Computed values

Task: estimate the optB88-vdW//rev-vdW-DF2 result for the decomposition of surface-bound CH3CH2OH to surface-bound CH3CH2O and hydrogen adatom on Ir(111) (remark: not checked against measurements).
Answer: ΔE_rxn (species adsorbed separately) 0.11 eV

Task: estimate the HSE06 on r²SCAN geometries result for an H that isn't a hydroxyl's at interstitial H (charge 0; with a neutral H atom or a hole on O) in a-InGaZnO4 at a low density of 5.24 g/cm³ (remark: a learned potential made the glass; such forms are almost never the stable ones; some sites ionize in HSE06).
Answer: mean ¹H Fermi contact hyperfine coupling across 7 sites 1027 MHz, ¹H isotropic hyperfine coupling a_iso (lowest of 7 sites) 816 MHz, highest ¹H isotropic hyperfine coupling A_iso among 7 sites 1258 MHz and variability (1 SD) of the Fermi contact term of the ¹H hyperfine interaction across 7 sites 170 MHz

Q: What does ωB97M-V//ωB97X-D3(BJ) give for the gas-phase dissociation Ge2⁻ → Ge⁻ + Ge (parent molecule: digermanium) (remark: not checked against measurements; an atom's spin-orbit lowering may be too small)?
A: The ΔE of dissociation at 0 K is 3.26 eV.

Q: What does transition-state theory on r²SCAN+rVV10 (no better than guessing on published processes) give for the initial uptake of B2H6 with no inhibitor on Si0.5Ge0.5(100)-(2×1), with one Cl on each dimer atom versus amorphous SiO2 with 4.1 OH per nm² (precursor supplied at 10 Pa) (remark: this method missed its lab check on sticking probabilities; first steps on ideal surfaces, not a film's selectivity; one patch of a glass that a learned potential made; the limits are for a further step that takes 1 s or no time; the slab has a lower form; this approach missed its lab check on selectivity; uptake on Cl-terminated SiGe may be too low)?
A: The lower bound on log₁₀ of the uptake rate on Cl-passivated SiGe relative to that on SiO2 (T = 400 °C) is -13.4, the lower bound on log₁₀ of the uptake rate on Cl-passivated SiGe relative to that on SiO2 (T = 500 °C) is -13.4, the lower bound on log₁₀ of the uptake rate on Cl-passivated SiGe relative to that on SiO2 (T = 600 °C) is -13.4, the upper limit of log10(uptake rate on Cl-terminated SiGe / uptake rate on SiO2) at 400 °C is -6.9, the upper limit of log10(uptake rate on Cl-terminated SiGe / uptake rate on SiO2) at 500 °C is -5.9 and the upper limit of log10(uptake rate on Cl-terminated SiGe / uptake rate on SiO2) at 600 °C is -5.2.

Task: estimate the B3LYP-D4/C-PCM with no outer waters result for Ru(CH5N)(H2O)5³⁺ (aq) (octahedral, doublet, ligand bound by 1 amine N; ligand, in any protonation state: methylamine).
Answer: r(Ru–N_amine) 2.080 angstrom, shortest ruthenium–water bond length 2.036 angstrom and largest Ru–Ow bond distance 2.133 angstrom

Task: estimate the ωB97M-V//r²SCAN+rVV10 result for the etch reaction AlF3(s) + 2 CO(g) → AlF3(CO)2(g) of AlF3 bulk in R-3c (remark: only r2SCAN+rVV10 has a lab check's verdict).
Answer: overall reaction energy per atom removed 2.28 eV

Q: What does DFT-r2SCAN give for an O atom (bonded to 2 Ga and 1 Zn; 3.13 Å from the defect) at interstitial H (charge -1; as a hydroxyl; nearest metals Ga at 2.5 Å, Ga at 2.6 Å, Ga at 2.6 Å, Ga at 2.7 Å and Ga at 2.8 Å) in amorphous gallium-zinc oxide (5:1 Ga:Zn) (remark: such values missed their lab check; a learned potential made the glass; metals trap two of the electrons, and in HSE06 such forms are almost never as stable as charge +1)?
A: The C_Q(¹⁷O) is 5.23 MHz and the asymmetry parameter η of the electric field gradient tensor is 0.41.

Task: estimate the optB88-vdW//rev-vdW-DF2 result for the surface reaction SiCl3I* → SiCl2I* + Cl* on the Si-terminated PtSi(011) surface (axes b < a < c) (remark: not checked against measurements).
Answer: ΔE_rxn (species adsorbed separately) -1.49 eV

Q: What does r²SCAN+rVV10 give for the reaction [C5H6O2]H* + Hf(OtBu)4 → [C5H6O2]Hf(OtBu)3* + tBuOH (Hf(OtBu)4 = tetrakis(tert-butoxo)hafnium) at a full inhibitor layer of acetylacetone (enol) (bound by Hacac → C5H7O2* + ½ H2; 2.5 per nm²), less one molecule per cell, on bare Ru(0001) (1.57 nm² cell) (remark: an unconfirmed saddle)?
A: The atoms-in-molecules (AIM) charge of the reacting H atom at the transition state is 0.66 e and the atoms-in-molecules (AIM) charge of the reacting Hf atom at the transition state is 2.64 e.

Q: What does CCSD(T)//ωB97X-D3(BJ) give for the gas-phase dissociative ionization e⁻ + ZnEtCl → ZnCl + C2H5⁺ + 2 e⁻ (remark: not checked against measurements)?
A: The thermochemical threshold Eth(0 K) is 11.18 eV.

Task: estimate the optB88-vdW//rev-vdW-DF2 result for the surface step Al(C2H5)3I* + TaI4* → Al(C2H5)2I* + Ta(C2H5)I4* on the aluminum-terminated (110) face of Al3Ta (remark: the same calculation in rev-vdW-DF2 missed its lab check).
Answer: Ea relative to separately adsorbed reactants 1.48 eV

Q: What does binary-encounter-Bethe (BEB) theory on Hartree-Fock orbitals with an ωB97M-V threshold give for gaseous MoBr5 (name: molybdenum pentabromide) (remark: not checked against measurements; its ionization threshold is unsure; Hartree-Fock's electronic state may differ from DFT's)?
A: The total electron-impact ionization cross section at 70 eV is 22.7 Å², the total electron-impact ionization cross section at 100 eV is 21.5 Å², the total electron-impact ionization cross section at 200 eV is 16.3 Å², the total electron-impact ionization cross section at 500 eV is 9.27 Å² and the total electron-impact ionization cross section at 1000 eV is 5.54 Å².

Task: estimate the r²SCAN + T-matrix and Boltzmann transport result for a Ga dopant on an In site in cubic InP in F-43m (defect conc. 1E20/cm³, charge 0) (remark: this method missed its lab check).
Answer: mean inverse phonon lifetime at 0.5 THz from the defect mass difference alone 0.0078 ns⁻¹, mean inverse phonon lifetime at 1 THz from the defect mass difference alone 0.16 ns⁻¹, mean inverse phonon lifetime at 1.5 THz from the defect mass difference alone 1.4 ns⁻¹, mean inverse phonon lifetime at 2 THz from the defect mass difference alone 9.6 ns⁻¹ and mean inverse phonon lifetime at 3 THz from the defect mass difference alone 44 ns⁻¹

Q: What does harmonic transition-state theory on rev-vdW-DF2 give for the CHC* + O* → C2* + OH* step on the (321) surface of Mo (remark: this method missed its lab check on barriers)?
A: The log10 of the site-normalized forward rate constant in s⁻¹ at unit coverages, 200 °C is -2.4, the log10 of the site-normalized forward rate constant in s⁻¹ at unit coverages, 300 °C is 0.2, the log10 of the site-normalized forward rate constant in s⁻¹ at unit coverages, 400 °C is 2.1 and the log10 kb (s⁻¹ per site, unit coverages) at 300 °C is 4.8.

Q: What does DFT-r2SCAN give for a Zn dopant on an Al site in CuAu-ordered GaAlAs2 in P-4m2 (alloy with an ordered atomic arrangement)?
A: The net atomic charge of Zn from Bader analysis, defect charge state -1 is 0.59 e.

Q: What does PBE0-D3(BJ)//ωB97X-D3(BJ) give for dissociative ionization of gas-phase InCl3(NH3) by electron impact to give InCl2(NH3)⁺ + Cl + 2e⁻ (remark: not checked against measurements)?
A: The thermochemical threshold Eth(0 K) is 10.93 eV.

Task: estimate the DFT-PBEsol result for randomly placed Al atoms on Rh sites in RhAl in Pm-3m (11.8 per 100 lattice sites, or 24% of the Rh sites) (remark: a cell changed shape, which a film might not allow).
Answer: N(EF) 0.37 states/(eV atom)

Task: estimate the r²SCAN+rVV10 result for (cyclopentadienyl)tris(dimethylamido)hafnium adsorbed on a full inhibitor layer of 2,2,6,6-tetramethyl-3,5-heptanedione (enol) (bound by Hthd → C11H19O2* + ½ H2; 1.3 per nm²), less one molecule per cell, on clean Cu(111) surface (1.48 nm² periodic slab model).
Answer: minimum H(molecule)–Cu(surface) distance 2.20 angstrom, precursor Hf height above the top non-hydrogen atom of the undisturbed layer -0.9 angstrom and Q_Bader(adsorbate) -0.05 e

Q: What does r²SCAN on r²SCAN+rVV10 geometries give for a Cl atom (bonded to 2 In of the surface) of reacted SiMe3Cl (split into C3H9Si (on O) and Cl (on In)) on (111)-oriented bixbyite In2O3 with a bare surface (at a coverage of 0.56/nm²) (remark: other products may be lower)?
A: The net Bader charge of the chlorine atom in the ground state is -0.67 e, the Bader charge on core-ionised Cl, counting the hole's positive charge is 0.02 e and the core-hole-induced increase in the adsorbate's Bader electron count (overestimates CT) is 0.27.

Task: estimate the r²SCAN molecular dynamics result for the recoil ejection of O from the surface of bare NiO(100) (kick along the outward normal to the O atom, which has 5 O-Ni bonds to the surface and is outermost, 1.38 nm² cell at 0 K, one trajectory after a recoil of 7.579 eV).
Answer: net potential-energy increase ΔEp after 67.01 fs 6.59 eV and net potential-energy increase ΔEp after 88.01 fs 6.73 eV

Q: What does r²SCAN+rVV10 give for the band of the Si-H stretch of SiH bonded to three Si (2 modes per cell) at the reacting site after the step SiH2Cl2(g) → SiH2Cl* + Cl* (at two bonded surface atoms (bare Ge and bare Ge)) on H-terminated Si(110) (apart from the reaction site) (slab model with a cell area of 1.3 nm²) (remark: the product may have lower forms)?
A: The average length of the stretching bonds is 1.489 angstrom and the longitudinal Cartesian force constant between the bonded atoms is 16.3 eV/Å².

Q: What does one-shot HSE06 on r²SCAN+rVV10 orbitals and geometries give for a slab model of the tetragonal ZrO2 (001) surface (P42/nmc, free-standing, 6 cation layers) (indexing cell 3.6 × 3.6 × 5.2 Å, biaxial strain: +1.5%, adsorbates: none) (remark: not checked against measurements; it may have no barrier to the lower form; only metastable; the k-mesh can miss a band edge)?
A: The energy from the valence band maximum to the vacuum level (average of both surfaces) is 8.23 eV, the electron affinity averaged over both surfaces is 2.95 eV and the calculated energy gap (counting any surface states) is 5.28 eV.

Q: What does RPBE ΔSCF on r²SCAN+rVV10 geometries give for a C atom (bonded to 3 H and C; one of 2 alike) of intact adsorbed AlMe2(OiPr) on pristine TiN(100) (at a coverage of 0.86/nm²) (remark: its lab check passed, but had no case like this; the hole is probably overscreened in this small cell)?
A: The C 1s core-level binding energy (CLBE, Fermi-level reference, aligned to one measured peak) is 285.94 eV.

Q: What does DD-RSH-CAM give for Ti at an interstitial site in alpha-GeTe (remark: a lower state may be missing; this method missed its lab check)?
A: The highest thermodynamically stable charge state is 2 e and the lowest stable charge state is 0.00 e.

Task: estimate the HISS result for interstitial Ag in monoclinic HfO2 in P21/c (net spin 0 μB at charge +1 and 1 μB at charge 0) (remark: one charge is never the lowest (negative U); from an extrapolated curve; such barriers missed their lab check, and real ones can be far lower).
Answer: classical e⁻ capture barrier (CCD curve crossing, q_initial = +1) 0.01 eV and Marcus barrier for electron capture in charge state +1 0.02 eV

Q: What does DFT-PBEsol give for the band of the O-H stretch of hydrogen-bonded OH bonded to Si (the higher in wavenumber of 2 such; one mode per cell) at the reacting site after the step O-SiH2I* + H2O → O-SiH2(OH)* + HI (earlier: SiH2I2 binds at O-H and loses I as HI) on low-cristobalite SiO2(101) (single-silanol coverage: 4.9 nm⁻²) (slab model with a cell area of 1.6 nm²) (remark: not checked against measurements; the product may have lower forms)?
A: The out-of-plane IR intensity per cell is 160 km/mol.

Q: What does ωB97M-V/SMD//B3LYP-D4 give for the wet-etch step in which aqueous H2O2 breaks the Si-O bond of the SiO2 cluster model Si(OSiH3)3-OH while keeping its own O-O bond (3 additional explicit H₂O, etchant at 1 mol L⁻¹, associative reaction path) (remark: this method missed its lab check)?
A: The Eel(reactant complex) − Eel(separated reactants) is -39.9 kJ/mol, the electronic energy change from the isolated reactants to the first TS (silicon–oxygen bond formation and 3 hydrogen transfers) is 26.0 kJ/mol, the ΔE_elec of the intermediate (adduct) vs. separated reactants is 2.3 kJ/mol, the electronic energy of the silicon–oxygen bond cleavage transition state (TS2) referenced to the infinitely separated reactants is 9.6 kJ/mol and the electronic energy change from the isolated reactants to the product complex is -16.2 kJ/mol.

Q: What does DFT-HSE06 give for a pair made of a F dopant on a C site and a vacancy on the Si sublattice in 4H-SiC in P63mc (most stable configuration of each charge state) (remark: not checked against measurements)?
A: The (0/1-) acceptor level above the valence band is 2.07 eV, the pressure coefficient of the (0/-1) transition level relative to the valence band maximum is 5 meV/GPa and the pressure coefficient of the (0/-1) transition level relative to the conduction band, as depth below the CBM is -3 meV/GPa.

Task: estimate the HSE06-D3(BJ)//r²SCAN+rVV10 result for the reaction La* + 3 F* + Ga(NMe2)3(g) → La vacancy + LaF2(NMe2)(g) + GaF(NMe2)2(g) at a top La atom (originally bonded to 9 F) on LaF3(0001) (1.33 nm² cell) (remark: r2SCAN+rVV10 missed its lab check on which materials etch).
Answer: overall reaction energy per atom removed 6.62 eV

Task: estimate the r²SCAN-D4//ωB97X-D3(BJ) result for the gas-phase dissociative ionization e⁻ + GaH(OtBu) → GaH⁺ + OtBu + 2 e⁻ (remark: not checked against measurements).
Answer: thermochemical threshold Eth(0 K) 10.86 eV

Task: estimate the DFT-r2SCAN result for the 90-degree Shockley partial in CdTe in F-43m (slip vector 1/6⟨112⟩ on (111), dislocation line ∥ ⟨110⟩, minimum-energy core of those found, 21 Å between the two cores of the dipole) (remark: not checked against measurements; the cell has little or no gap, so it may not be converged).
Answer: minimum bond angle at the Te core 99 degrees and largest bond angle in the Te core 123 degrees

Q: What does r²SCAN-D4//ωB97X-D3(BJ) give for the gas-phase dissociation CH3CF3 → CF3 + CH3 (parent molecule: 1,1,1-trifluoroethane) (remark: not checked against measurements)?
A: The bond dissociation energy D_0 is 4.01 eV.